Relaxed structures from a DFT study of Au on Si's site next to Ge on Si's site in Si (Fd-3m)

They can include metastable forms, forms that only their symmetry keeps from distorting, and reference structures, such as a clean host or a free molecule. Many lattices were held, and may come from another functional. Learned potentials proposed many of the starting structures, and made any amorphous part.

A supercell with the defect (1 Au, 1 Ge and 214 Si atoms, charge +1), relaxed in HSE06:
216
Lattice="16.3327 0 0 0 0 16.3327 0 -16.3327 0" pbc="T T T"
Si 0.679 -15.725 0.61
Si 11.559 -15.653 0.684
Si 6.147 -15.636 0.687
Si 3.393 -12.943 0.674
Si 8.852 -12.924 0.684
Si 14.295 -12.939 0.674
Si 0.678 -10.212 0.68
Si 6.112 -10.211 0.68
Si 11.57 -10.215 0.684
Si 3.392 -7.478 0.67
Si 8.83 -7.499 0.684
Si 14.277 -7.502 0.69
Si 0.615 -4.754 0.67
Si 6.128 -4.759 0.676
Si 11.529 -4.787 0.704
Si 14.207 -2.078 0.726
Si 3.451 -1.977 0.695
Si 8.844 -2.042 0.686
Si 4.764 -14.289 2.038
Si 10.206 -14.286 2.045
Si 15.651 -14.328 2.007
Si 2.041 -11.573 2.037
Si 7.483 -11.566 2.04
Si 12.932 -11.577 2.043
Si 10.206 -8.852 2.043
Si 15.649 -8.855 2.043
Si 4.756 -8.841 2.039
Si 2.036 -6.111 2.027
Si 7.48 -6.128 2.045
Si 12.922 -6.133 2.049
Si 4.774 -3.406 2.044
Si 2.032 -0.679 2.043
Si 7.492 -0.676 2.046
Si 10.187 -3.406 2.058
Si 15.627 -3.4 2.062
Si 12.888 -0.678 2.074
Si 14.292 -15.662 3.398
Si 3.397 -15.643 3.399
Si 8.852 -15.649 3.407
Si 0.684 -12.952 3.382
Si 6.124 -12.926 3.4
Si 11.572 -12.933 3.405
Si 3.399 -10.205 3.398
Si 8.844 -10.209 3.403
Si 14.291 -10.216 3.405
Si 0.668 -7.479 3.396
Si 6.116 -7.485 3.402
Si 11.565 -7.494 3.411
Si 3.392 -4.753 3.394
Si 8.83 -4.767 3.416
Si 14.277 -4.773 3.418
Si 11.548 -2.052 3.424
Si 0.676 -2.044 3.405
Si 6.126 -2.031 3.405
Si 2.04 -14.29 4.765
Si 7.486 -14.287 4.759
Si 12.936 -14.293 4.763
Si 4.764 -11.562 4.758
Si 10.208 -11.57 4.763
Si 15.653 -11.583 4.756
Si 12.932 -8.853 4.77
Si 2.042 -8.841 4.759
Si 7.484 -8.845 4.762
Si 4.756 -6.121 4.758
Si 10.206 -6.126 4.769
Si 15.65 -6.126 4.771
Si 2.037 -3.401 4.766
Si 7.475 -3.401 4.774
Si 12.926 -3.403 4.776
Si 4.755 -0.676 4.759
Si 10.208 -0.675 4.773
Si 15.651 -0.683 4.767
Si 0.68 -15.654 6.126
Si 11.581 -15.654 6.128
Si 6.124 -15.648 6.116
Si 3.404 -12.922 6.117
Si 8.848 -12.929 6.123
Si 14.296 -12.936 6.127
Si 0.679 -10.206 6.123
Si 6.124 -10.204 6.122
Si 11.567 -10.21 6.126
Si 3.398 -7.48 6.123
Si 8.844 -7.486 6.126
Si 14.291 -7.488 6.132
Si 0.678 -4.763 6.128
Si 6.111 -4.763 6.129
Si 11.57 -4.767 6.131
Si 3.399 -2.04 6.125
Si 8.853 -2.041 6.122
Si 14.293 -2.043 6.13
Si 4.767 -14.281 7.475
Si 10.218 -14.287 7.479
Si 15.657 -14.296 7.494
Si 2.047 -11.567 7.483
Si 7.487 -11.564 7.481
Si 12.937 -11.567 7.483
Si 4.764 -8.84 7.479
Si 10.207 -8.846 7.487
Si 15.653 -8.839 7.499
Si 2.041 -6.119 7.491
Si 7.483 -6.123 7.483
Si 12.932 -6.126 7.493
Si 4.755 -3.399 7.493
Si 10.211 -3.405 7.485
Si 15.655 -3.4 7.492
Si 2.043 -0.678 7.488
Si 7.501 -0.672 7.465
Si 12.94 -0.681 7.496
Si 3.415 -15.647 8.835
Si 8.855 -15.646 8.834
Si 6.126 -12.924 8.841
Si 11.579 -12.927 8.843
Si 3.404 -10.2 8.839
Si 8.847 -10.206 8.846
Si 6.124 -7.483 8.843
Si 11.572 -7.488 8.849
Si 8.851 -4.767 8.84
Si 6.157 -2.042 8.816
Si 11.568 -2.039 8.846
Si 14.303 -15.659 8.864
Si 0.686 -12.933 8.85
Si 14.295 -10.21 8.852
Si 0.683 -7.465 8.869
Si 3.392 -4.757 8.862
Si 14.294 -4.758 8.855
Si 0.683 -2.039 8.852
Si 2.062 -14.296 10.213
Si 7.504 -14.277 10.194
Si 12.935 -14.293 10.21
Si 4.767 -11.558 10.198
Si 10.219 -11.563 10.203
Si 15.656 -11.576 10.211
Si 2.039 -8.848 10.207
Si 7.485 -8.843 10.204
Si 12.936 -8.846 10.209
Si 4.764 -6.121 10.206
Si 10.205 -6.129 10.203
Si 15.65 -6.09 10.245
Si 2.043 -3.378 10.231
Si 7.498 -3.402 10.195
Si 12.919 -3.411 10.208
Si 4.825 -0.659 10.158
Si 10.204 -0.68 10.201
Si 15.671 -0.688 10.233
Si 3.493 -2.025 11.507
Si 0.717 -15.682 11.6
Si 6.152 -15.636 11.554
Si 11.553 -15.643 11.559
Si 3.415 -12.918 11.564
Si 8.856 -12.917 11.563
Si 14.302 -12.945 11.574
Si 0.68 -10.21 11.57
Si 6.124 -10.199 11.565
Si 11.58 -10.211 11.571
Si 3.397 -7.482 11.56
Si 8.85 -7.49 11.566
Si 14.291 -7.482 11.578
Si 6.146 -4.77 11.552
Si 11.558 -4.769 11.569
Si 0.677 -4.694 11.642
Si 8.848 -2.042 11.564
Si 14.264 -2.028 11.575
Si 10.205 -14.285 12.93
Si 15.671 -14.313 12.936
Si 4.828 -14.239 12.909
Si 2.043 -11.571 12.927
Si 12.94 -11.578 12.93
Si 7.502 -11.548 12.921
Si 10.206 -8.857 12.924
Si 15.65 -8.851 12.932
Si 4.755 -8.842 12.926
Si 12.885 -6.161 12.926
Si 2.031 -6.127 12.929
Si 7.491 -6.128 12.925
Si 4.806 -3.39 12.901
Si 10.199 -3.407 12.927
Si 7.497 -0.672 12.921
Si 12.894 -0.677 12.925
Si 2.254 -0.646 12.904
Si 15.502 -3.419 13.012
Si 3.45 -4.779 14.226
Au 0.68 -1.919 14.16
Si 14.265 -15.659 14.274
Si 3.497 -15.585 14.277
Si 8.848 -15.647 14.291
Si 0.683 -12.934 14.288
Si 6.16 -12.898 14.292
Si 11.569 -12.93 14.287
Si 3.399 -10.208 14.289
Si 8.853 -10.205 14.291
Si 14.292 -10.213 14.293
Si 0.676 -7.489 14.294
Si 6.126 -7.488 14.281
Si 11.545 -7.509 14.301
Si 8.844 -4.769 14.291
Si 14.203 -4.815 14.327
Si 6.144 -2.036 14.286
Si 11.548 -2.045 14.294
Si 2.044 -14.311 15.629
Si 4.756 -11.575 15.648
Si 15.655 -11.575 15.65
Si 4.807 -0.651 15.64
Si 7.498 -14.279 15.652
Si 12.92 -14.292 15.66
Si 10.211 -11.569 15.655
Si 7.475 -8.857 15.651
Si 12.924 -8.859 15.652
Si 2.037 -8.85 15.651
Si 4.774 -6.127 15.656
Si 10.187 -6.141 15.656
Si 15.626 -6.146 15.65
Ge 2.127 -3.423 15.673
Si 7.492 -3.401 15.65
Si 12.867 -3.425 15.674
Si 15.508 -0.761 15.664
Si 10.199 -0.678 15.656
